Crystal & Case & Functional & Remark & ⁶⁷Zn quadrupolar coupling constant C_Q [MHz] \\
\hline
a-InGaZnO$_4$ & Zn atom (bonded to 4 O; 3.88 Å from the defect) at interstitial H (charge +1; as a hydroxyl; nearest metals Zn at 2.3 Å, Zn at 2.3 Å, Zn at 2.6 Å, Zn at 2.6 Å and In at 2.8 Å) & HSE06 on r2SCAN geometries & such values missed their lab check; a learned potential made the glass & 20.2 \\